Computed values

GGA-PBEsol predicts that AlInN5Sc3 [Cm, #8] (+2.4% biaxial strain in the (100) plane) has a me* of 0.48 m_e.
GGA-PBE predicts that příbramite (copper antimony diselenide) (remark: doubtful) has a me* of 0.46 m_e.
GGA-PBEsol predicts that CdO4Zn3 [Cm, #8] (P1 order with 46% unlike pairs) (remark: doubtful: the gap is so narrow that the bands may be inverted) has a me* of 0.07 m_e.
GGA-PBE predicts that geikielite (MgTiO3) [R-3] (remark: doubtful) has a me* of 3.71 m_e.
GGA-PBE predicts that Al3InO6 [Cm, #8] (-1% biaxial strain in the (001) plane) has a me* of 0.34 m_e.
GGA-PBEsol predicts that O8TiZr3 [Amm2, #38] (remark: doubtful) has a me* of 1.26 m_e.
DFT-LDA predicts that a sheet of Sb2SeTe2 (+1.2% biaxial strain in its plane) has a me* of 0.09 m_e.
GGA-PBE gives ScAl3O6 [R3] a me* of 2.62 m_e.
GGA-PBE gives InGa4P5 [R3m] (at 0.5 GPa) a me* of 0.08 m_e.
GLLB-SC predicts that C5GeSi4 [I-4, #82] (remark: doubtful) has a me* of 0.31 m_e.
GGA-PBEsol gives InO4ScZn [R3m, #160] (+2% biaxial strain in the (0001) plane) a me* of 0.26 m_e.
r2SCAN+rVV10 gives Ge2In2O5 [P-3m1, #164] a me* of 0.20 m_e.
r2SCAN meta-GGA predicts that MoS2Se2W [Pm, #6] (remark: doubtful) has a me* of 0.56 m_e.
r2SCAN meta-GGA gives InN2Sc [P3m1, #156] a me* of 0.22 m_e.
GGA-PBE predicts that HfO8Ti3 [R-3m, #166] (on the lattice of HfZr3O8) has a me* of 1.23 m_e.
GGA-PBE gives cubic perovskite cesium calcium bromide a me* of 0.34 m_e.